Computed values

When the H_i–V_Si center in 3C-carborundum (3C polytype, charge 0, spin 3/2, about C3v symmetry, nucleus: C with 4 Si at 1.88 to 1.89 Å, 2.91 Å from the atom with the most spin, mean of 6 alike) is calculated with PBEsol on HSE06 geometries (remark: a state with opposed spins is lower; not HSE06's ground state), the isotropic ¹³C hyperfine coupling constant is 5.09 MHz, the ¹³C anisotropic hyperfine parameter b (A∥ = a + 2b) is 1.74 MHz and the spin density integrated over the atom's Voronoi cell is 0.048 electrons.